Calculated properties

Task: estimate the SG4 result for AlB3P3As (Pm).
Answer: bulk modulus B 132 GPa

Task: estimate the HSE06 result for BaYLiAg (I4/mmm, tetragonal).
Answer: bulk modulus B 25 GPa

Q: What does PBEsol give for NbNi3Si4 (R3, rhombohedral)?
A: The bulk modulus B is 175 GPa.

Q: What does PET-OMat-S (machine-learned potential) give for Cs2SrCl4 (I4/mmm, tetragonal)?
A: The bulk modulus B is 16 GPa.

Q: What does PET-OMAD-S (machine-learned potential) give for PdAl2Se4 (P-42m, tetragonal)?
A: The bulk modulus B is 41 GPa.

Q: What does PBEsol give for MgCdO2 (Pmmn, orthorhombic)?
A: The bulk modulus B is 149 GPa.

Task: estimate the PET-OMAD-S (machine-learned potential) result for TaNbTiN3 (Amm2, orthorhombic).
Answer: bulk modulus B 286 GPa

Task: estimate the PET-OMAD-S (machine-learned potential) result for Mg5Se3Te2 (Imm2, orthorhombic).
Answer: bulk modulus B 40 GPa

Q: What does PET-MAD-S 1.6 (machine-learned potential) give for Zr6Ga2P (P-62m, hexagonal)?
A: The bulk modulus B is 107 GPa.

Task: estimate the PBEsol result for WMoSiN (Pmm2, orthorhombic).
Answer: bulk modulus B 269 GPa

Task: estimate the PBEsol result for Nb2W5 (R-3m, rhombohedral).
Answer: bulk modulus B 282 GPa

Q: What does PBEsol give for BeMn3O6 (R3)?
A: The bulk modulus B is 124 GPa.

Q: What does r2SCAN give for GeSi3 (P2/m, monoclinic)?
A: The bulk modulus B is 91 GPa.

Q: What does MACE-MPA-0 (machine-learned potential) give for ScHf3Ta2 (P-62m) (remark: doubtful: the cell is unstable against strain in DFT)?
A: The bulk modulus B is 123 GPa.

Task: estimate the Stillinger-Weber (force field) result for CdHgZn6S8 (P3m1, trigonal).
Answer: bulk modulus B 82 GPa

Task: estimate the HSE06 result for BaLa3Zn2 (P4mm).
Answer: bulk modulus B 28 GPa

Q: What does PBEsol give for Ca2AgZn (P4/mmm, tetragonal)?
A: The bulk modulus B is 40 GPa.

Task: estimate the PET-MAD-S 1.6+D3(BJ) (machine-learned potential) result for Zn4SeS3F4 (P1, triclinic).
Answer: bulk modulus B 19 GPa

Task: estimate the r2SCAN result for VIr3 (Pm-3m, cubic).
Answer: bulk modulus B 350 GPa

Q: What does r2SCAN give for WRh2Al (P4/mmm)?
A: The bulk modulus B is 264 GPa.

Q: What does PBEsol give for Ir2ZnGa (P4/mmm, tetragonal)?
A: The bulk modulus B is 244 GPa.

Task: estimate the PET-OMAD-S (machine-learned potential) result for BaAlCuAs2 (I-4m2, tetragonal).
Answer: bulk modulus B 58 GPa

Q: What does MACE-MPA-0 (machine-learned potential) give for Li4Ba2Ca2Sb3As (Cm, monoclinic)?
A: The bulk modulus B is 36 GPa.

Task: estimate the PBEsol result for NiAu2In4 (R-3m, rhombohedral).
Answer: bulk modulus B 86 GPa